Computed values

According to HSE06, N-site C complexed with Al-site Ca (CN–CaAl) in wurtzite aluminum nitride (charge +1, spin 1/2, about Cs symmetry, nucleus: Al with 3 N at 1.87 Å and 1 C at 1.97 Å, 3.3 Å from the atom with the most spin) (remark: this charge is never the stable one) has a ²⁷Al nuclear quadrupole coupling constant (NQCC) of 4.09 MHz, a η of 0.43, a Voronoi spin population of the atom of 0.001 electrons, an atomic s spin population ρ<sub>s</sub> (PAW sphere) of 0.001 electrons, a PAW-sphere p spin population of the atom of -0.002 electrons and a d-projected spin magnetization within the atom's PAW sphere of -0.002 electrons.